Calculated properties

compound, space group, theory, result
Mg2Al, Cmcm, r2SCAN, NN Mg–Al separation 3.00 Å; smallest magnesium–magnesium separation d_min 3.02 Å
AgGa6Sc, Cmmm, r2SCAN, NN Ag–Ga separation 2.61 Å; smallest gallium–gallium separation d_min 2.67 Å; NN Sc–Ga separation 2.94 Å